First-principles data

LiAl<sub>3</sub>P<sub>2</sub>S<sub>2</sub> [P-4m2, no. 115]; r²SCAN; density: 2.21 g/cm^3; formation energy with respect to competing phases: 22 meV/atom; energy of cohesion: 4.22 eV atom⁻¹
SrAl2O(BO3)2 [P312]; r²SCAN; density: 2.73 g/cm^3; formation energy with respect to competing phases: 23 meV/atom; energy of cohesion: 6.50 eV atom⁻¹
Zn<sub>2</sub>NiSeO<sub>6</sub> [R3, no. 146], temperature: 300; Boltzmann equation in PET-OMat, on a structure that the potential relaxed and DFT didn't; ratio of coherences' conductivity κ<sub>C</sub> to total lattice thermal conductivity at room temperature (Boltzmann equation, machine-learned force field): 10.58 %; fractional four-phonon scattering rate Γ<sub>4</sub>/Γ<sub>tot</sub> of heat-carrying phonons at room temperature from the Boltzmann transport equation (BTE) using an ML interatomic potential: 10.7 %; thermal-conductivity-weighted median phonon mean free path at room temperature from the BTE with a machine-learning interatomic potential: 22.2 nm; lattice contribution to the a-axis thermal conductivity at room temperature (MLFF + BTE): 3.93 W m⁻¹ K⁻¹; bb component of the lattice thermal conductivity tensor at room temperature (BTE with MLIP force constants): 3.93 W m⁻¹ K⁻¹; lattice contribution to the c-axis thermal conductivity at room temperature from Boltzmann transport theory with a machine learning potential (MLP): 2.66 W m⁻¹ K⁻¹
lithium copper silicide LiCu<sub>2</sub>Si [Fm-3m, no. 225]; linear response in PBEsol; electron-phonon coupling constant: 0.27
AlSI [P2<sub>1</sub>3, no. 198]; r²SCAN; E<sub>form</sub>: -0.99 eV atom⁻¹
barium nickel carbide BaNiC<sub>2</sub> [P4<sub>1</sub>, no. 76], temperature: 600, bands: hse06, carriers: electrons, doping: 19; strained cells' stresses (r²SCAN+rVV10); P-wave modulus M as provided to AMSET: 158 GPa
calcium fluoride CaF<sub>2</sub> [Pnma, no. 62]; r²SCAN; static relative permittivity: 10.6 [lab value: CaF2 (fluorite, Fm-3m): static permittivity 6.76 (at 1 MHz)]
Rb<sub>2</sub>AgAsSe<sub>4</sub> [Fddd, no. 70]; r²SCAN+rVV10; magnetic moment per atom: 0.00 μB/atom
alpha-samarium metaborate; HSE06 (remark: 4f levels left out); theoretical minimum direct energy gap: 7.54 eV; theoretical energy gap including spin-orbit interaction: 7.43 eV
OsPS [P2<sub>1</sub>/c, no. 14]; r²SCAN+rVV10; E<sub>form</sub>: -0.58 eV atom⁻¹
rock salt AlN; HSE06; theoretical electronic band gap: 6.14 eV [lab value: AlN (2H, P63mc): band gap 6.2 eV (300 K)]
KHf<sub>2</sub>SbS<sub>6</sub> [P-31m, no. 162]; r²SCAN+rVV10; magnetic moment per atom: 0.00 μB/atom